Simulation summary

(10-14) AgAuSc2O4 surface [R-3m, no. 166]; HSE06, with the vacuum from r2SCAN; HSE06 ionization potential of the most stable surface 5.16 eV; HSE06 electron affinity 2.50 eV